Calculated properties

one additional B atom incorporated in an amorphous TaN matrix, avg. across cells / r²SCAN on a learned potential's geometries (remark: a learned potential made the glass; too high, as those sites weren't relaxed in DFT) / median energy of its other sites above the most stable: 2.98 eV
one additional C atom incorporated in an amorphous Ti<sub>42</sub>C<sub>17</sub>N<sub>41</sub> matrix, avg. across cells / r²SCAN on a learned potential's geometries (remark: a learned potential made the glass; too high, as those sites weren't relaxed in DFT) / median energy of its other sites above the most stable: 2.88 eV